Formula, System, Method, Remark, Y 3d XPS chemical shift vs. the equivalent site in the defect-free crystal [eV], Y 3d core-level binding energy shift relative to the average over Y sites in the perfect crystal [eV]
bixbyite yttrium(III) oxide, "silicon-for-yttrium substitution (Si_Y), charge +1, on the Y site with 6 O at 2.25 to 2.33 Å, atom: Y with 6 O at 2.20 to 2.68 Å, 4.0 Å from the defect", HSE06 ΔSCF on r2SCAN geometries, "such values missed their lab check, which had only other elements", 0.65, 0.63